First-principles data

orthorhombic Ti3NiPd2Ge3 [Amm2, #38], +3% uniaxial strain along [100] by MACE-MPA-0 (machine-learned potential) → cell volume per atom 15.2 Å³ per atom
monoclinic CuAg3O2 [C2/m, #12] by PET-OMat-S (machine-learned potential) → cell volume per atom 15.4 Å³ per atom
trigonal Sn2GeSi9 [P3m1, #156] by AM05 → cell volume per atom 22.4 Å³ per atom
tetragonal Y6InAgZn4 [I4/mmm, #139] by DFT (LDA) → cell volume per atom 21.8 Å³ per atom